Computed values

Within r2SCAN, Na3LiH4Se4 (P2) is found to have a static dielectric constant of 5.0. Within SOGGA, the (110) surface of tetragonal Ti5Ru3 (#123) (thickness t = 4.3 Å) is found to have a density of states within about 0.2 eV of the Fermi level of 1.307 states/eV per atom.